| formula | space group | system | method | remark | result |
|---|---|---|---|---|---|
| C | Fd-3m | substitutional Ir dopant, charge state +1 | r²SCAN | - | Ir off-site displacement Δr 0.00 angstrom |
| β-Si3N4 | - | Ta interstitial, charge -2, spin 1/2, about C1 symmetry, nucleus: Ta with 5 N at 2.39 to 2.69 Å and 3 Si at 2.46 to 2.70 Å, part of the defect and with the most spin | r2SCAN on HSE06 geometries | transition-metal guests' couplings missed their lab check; a lower, rearranged state exists; the orbital term is left out, and may be large; the isotropic part lacks core polarization; in a test radical the isotropic part was over 25% off the all-electron value | dipolar hyperfine coupling constant of ¹⁸¹Ta (T in A∥ = a_iso + 2T) -7.19 MHz |
| bare Ru(0001) surface | - | reaction RuCpEt(CO)2 → Ru(C5H5)Et(CO)* + CO* (RuCpEt(CO)2 = dicarbonyl(cyclopentadienyl)(ethyl)ruthenium) at a full inhibitor layer of acetylacetone (enol) (bound by Hacac → C5H7O2* + ½ H2; 2.5 per nm²), cell footprint 1.57 nm² | rev-vdW-DF2//r2SCAN+rVV10 | not checked against measurements; the inhibitors move aside, over an unknown barrier | ΔE_rxn (separated reactants → adsorbed products) 0.09 eV |
| amorphous In-Ga-Zn oxide (In:Ga:Zn = 3:2:1) | - | Ga atom (neighbours O at 1.81, 1.85 and 1.89 Å; H at 1.61 Å; nearest metal Ga at 3.19 Å; 1.61 Å from the defect) at an O vacancy holding two H (charge +2; as one H on metal and a hydroxyl; the missing O was bonded to 2 In, 1 Ga and 1 Zn; nearest metals Ga at 1.9 Å, Zn at 2.4 Å, In at 2.7 Å, In at 3.0 Å and In at 3.7 Å) | LAK ΔSCF on r2SCAN geometries | not checked against measurements; a learned potential made the glass; without the cell's charged background, about 0.2 eV higher per unit of positive charge | Ga 2p core-level binding energy shift relative to the Ga average in the defect-free film 0.26 eV |
| α-quartz SiO2 | - | O-site F next to Si-site Mg, charge 0, spin 1/2, about C1 symmetry, nucleus: Si with 4 O at 1.59 to 1.67 Å, 1.67 Å from the atom with the most spin | PBEsol on HSE06 geometries | HSE06, which gave the structure, may spread the hole too far; the isotropic part lacks core polarization | ²⁹Si isotropic hyperfine coupling constant 24.6 MHz; ²⁹Si anisotropic HFCC A_aniso (A∥ = A_iso + 2A_aniso) -0.55 MHz |
| aqueous cleavage of the Ge-O bond of Ge(OH)3-OSiH3 (a cluster model of SiGe's oxide) by two HF | - | with 3 extra water molecules treated explicitly, 1 mol L⁻¹ preassembled etchant, via an associative pathway | ωB97M-V/SMD//B3LYP-D4 | this method missed its lab check; the change with temperature is unreliable | Gibbs free energy barrier at 80 °C (largest rise from the reactants or any preceding minimum) 51.1 kJ/mol; per-bond log10 TST rate (rate in s⁻¹) for 1 M preassociated etchant at T = 80 °C 5.3 |
| tetragonal perovskite TiBaO3 | - | Ba-site Zr | DD-RSH-CAM | the perfect host is probably unstable at 0 K | ZPL energy for hole capture by the +1 charge state 3.58 eV; Franck–Condon shift for hole capture at charge +1 1.23 eV; average vibrational quantum for hole capture by a center of charge +1 81 meV; lower bound on the HR factor for hole capture at charge +1 15.3; ΔEb (classical, nonradiative hole capture, q = +1) 1.12 eV; free-to-bound emission peak (radiative hole capture, initial q = +1) 2.35 eV |
| a-InGaZnO4 obtained at a quenching rate of 270 K ps⁻¹ | - | O atom (bonded to 2 Ga and 1 Zn; to 1 In, 2 Ga and 1 Zn without the defect; 3.44 Å from the defect) at interstitial H (charge -1; as a hydroxyl; nearest metals Ga at 2.5 Å, Zn at 2.6 Å, Zn at 2.7 Å, In at 2.7 Å and Zn at 2.8 Å) | r²SCAN | such values missed their lab check; a learned potential made the glass; it may ionize in a larger cell; metals trap two of the electrons, and in HSE06 such forms are almost never as stable as charge +1; includes a lasting rearrangement of the glass | NQCC C_Q for ¹⁷O 3.39 MHz; quadrupole asymmetry parameter η 0.40 |